Calculated properties

rVV10 run on TiS2 (P-3m1, no. 164), 2D sheet, 3-layer stack finished: work function = 5.93 eV